Simulation summary

[r²SCAN] FeRh2Ir8 in C2/m: mean Bader atomic volume of iron = 9.1 Å3, mean Bader atomic volume of rhodium = 12.9 Å3, mean Bader atomic volume of iridium = 14.8 Å3